formula	space group	case	theory	remark	electron-phonon resistivity at 300 K [μΩ·cm]
Zn4Pt2Ba	I4/mmm, no. 139	-	PBEsol	-	24.4
Al5Cu3	Pmm2, no. 25	-	PBEsol	-	6.3
Sc2O	P-3m1, no. 164	-	r²SCAN	-	55.2
Rh2Ni	Immm, no. 71	-	r²SCAN	-	12.8
TiW2Ta2	I4mm, no. 107	-	PBEsol	-	24.5
HfZrMo2	Fm-3m	on the lattice of HfTaMo2	PBEsol	doubtful	24.6
hexagonal YPdAl	P-62m	-	r²SCAN	-	35.6
Ag2LiSi	Fm-3m, no. 225	lattice fixed to that of LiCu2Si	r²SCAN	-	3.1
ZrNbRu2	Fm-3m	-	r²SCAN	doubtful: two programs disagree under PBEsol	39.7
Zr6CN5	P-31m, no. 162	lattice fixed to that of Nb6CN5	PBEsol	-	12.9
TiMoGe4	C2/m	-	PBEsol	-	15.6
TaV3CN	Cm	-	r²SCAN	doubtful: the cells may differ in a second way, such as a distortion that only some of them made, so their differences needn't come from the stated change	25.1
HfScY	I4mm, no. 107	-	PBEsol	-	97.5
Ti2NbHfC4	Cmmm, no. 65	-	PBEsol	-	17.8
Al2GaCuSc3Ge2	Amm2, no. 38	-	r²SCAN	-	34.1
In2Ti6P	P-62m, no. 189	-	PBEsol	-	40.0